Simulation summary

1. ScAuSi [P-6m2]: HSE06 theoretical energy band gap 0.0 eV
2. CsLaTe₂(11-20) surface [R-3m, rhombohedral], film 14.1 angstroms in thickness: PBEsol theoretical energy band gap 1.5 eV